Computed values

DFT-PBEsol run on MgHgTe2 (Amm2) finished: B0 = 20 GPa